{"formula": "MgHgZnS3", "sg": "P3m1", "xc": "HSE06@PBE", "calculated smallest direct gap [eV]": 1.909}
{"formula": "rhombohedral C₂NbTa (101̄0) surface", "sg": "R3̄m", "case": "t_film = 4.6 Å", "xc": "GGA-PBE", "electronic DOS in a window of about ±0.2 eV centered on the Fermi energy [states/eV per atom]": 0.481}
{"formula": "YSc2InN4", "sg": "I4/mmm", "case": "O substituting for N (next to 1 In, 4 Sc and 1 Y), 1 in 16", "xc": "GGA-PBEsol", "ΔE_sub [eV]": -2.73}
{"formula": "TiSnPtSe6", "sg": "Cm", "case": "sheet, 3 layers", "xc": "PET-OMat-S+D3(BJ) (machine-learned potential)", "energy of cleavage [J m-2]": 0.51}
{"formula": "monoclinic magnesium titanate (100) surface", "sg": "C2/m", "case": "t_film = 19.0 Å", "xc": "PBE+U", "remark": "doubtful: it includes the strain energy of another functional's geometry", "surface energy σ [J m-2]": 0.34}
{"formula": "LiFeP", "sg": "P4/nmm", "case": "(100) surface, 3.6 Å film", "xc": "rSCAN", "remark": "doubtful", "electronic DOS in a window of about ±0.2 eV centered on the Fermi energy [states/eV per atom]": 0.766}
{"formula": "tetragonal Ca₂LaSr", "sg": "P4/mmm", "xc": "GGA-PBEsol", "density ρ [g/cm^3]": 3.114, "nearest-neighbor distance averaged over all atoms [angstrom]": 3.759, "Sr–neighbour distance averaged over the 8 closest atoms [angstrom]": 3.759, "La–neighbour distance averaged over the 8 closest atoms [angstrom]": 3.759}
{"formula": "tetragonal CuMg", "sg": "P4mm", "case": "neutral Cu vacancy defect (14-fold site), Cu-rich limit, 24-atom supercell", "xc": "GGA-PBEsol", "E_f [eV]": 0.85}
{"formula": "monoclinic Ge₂SeTe", "sg": "P2₁/m", "xc": "PET-OMAD-S (machine-learned potential)", "remark": "doubtful: it includes the strain energy of another functional's geometry", "heat of formation [eV atom⁻¹]": -0.14}
{"formula": "rhombohedral SSe₇W₄", "sg": "R3m", "case": "sheet, 2-layer-thick film", "xc": "r2SCAN+D3(BJ)", "calculated band gap [eV]": 1.46}
{"formula": "hexagonal Al₃C₃Sc", "sg": "P6₃/mmc", "case": "neutral interstitial Al, 42-atom supercell, elemental reference states", "xc": "r²SCAN", "remark": "doubtful", "E_f [eV]": 4.25}
{"formula": "monoclinic BCTi₂", "sg": "P2₁/m", "xc": "PET-OMat-S (machine-learned potential)", "bulk modulus B0 [GPa]": 203}
{"formula": "orthorhombic Ba₂Ge₂InMg", "sg": "Pmm2", "xc": "r²SCAN", "electronic DOS in a window of about ±0.4 eV centered on the Fermi energy [states/eV per atom]": 0.417}
{"formula": "triclinic MgMn₄O₆", "sg": "P1̄", "case": "neutral interstitial O, calculated in a cell of 33 atoms", "xc": "GGA-PBEsol", "largest host-atom relaxation distance [angstrom]": 1.260}
{"formula": "hexagonal MoS₂Se₂Ta", "sg": "P6̄m2", "case": "substitutional Cl on the S site, site fraction 1/8", "xc": "PBE+D3(BJ)", "lattice parameter a [angstrom]": 3.284, "c lattice constant [angstrom]": 12.41, "average of the 3 shortest interatomic distances from the doping site [angstrom]": 2.561, "relative change in volume per atom [%]": 0.472}
{"formula": "tetragonal CGe₂Si₅", "sg": "I4̄", "xc": "GGA-PBE", "heat of formation [eV atom⁻¹]": 0.10}